Ag<sub>3</sub>C<sub>2</sub>O<sub>8</sub> [P2<sub>1</sub>/c] / DFT-r2SCAN / average Ag Bader charge 1.20 e / average C Bader charge 2.38 e / average O Bader charge -1.04 e
Cu<sub>2</sub>Zn<sub>9</sub>Zr [P6/mmm] / DFT-r2SCAN / electron occupation of the 4d subshell per zirconium atom 3.7 / occupied Zr 4d band center relative to the Fermi level -1.97 eV / electron occupation of the 3d subshell per copper atom 9.8 / occupied Cu 3d band center relative to the Fermi level -3.62 eV / electron occupation of the 3d subshell per zinc atom 10 / occupied Zn 3d band center relative to the Fermi level -7.82 eV
Al<sub>2</sub>Ir<sub>2</sub>Sc [P4/mbm] / DFT-r2SCAN / density of states at the Fermi level with spin-orbit coupling 0.45 per eV per atom / E<sub>coh</sub> with spin-orbit coupling 5.71 eV atom⁻¹
Al<sub>2</sub>La<sub>2</sub>Zn<sub>15</sub> [R-3m] / DFT-r2SCAN / electron occupation of the 3p subshell per aluminum atom 3.2 / occupied Al 3p band center relative to the Fermi level -3.98 eV